Q: What does MACE-MPA-0 (machine-learned potential) give for Lu4AlGa3O12 [R3]?
A: The mean atomic volume is 12 Å^3/atom.

Q: What does r²SCAN give for the (100) surface of Ge3Si2C [Imm2] (5.5 Å film)?
A: The work function Φ is 5.1 eV.

Task: estimate the r²SCAN result for Ge$_3$Si$_{11}$ [Cm].
Answer: unit-cell edge length a 27.73 Å, unit-cell edge length b 3.879 Å and cell length c 5.487 Å

Task: estimate the PBE result for the (110) surface of zinc-blende TiC [F-43m] (11.7 Å film).
Answer: calculated lowest direct band-gap energy E$_{dir}$ 0.353 eV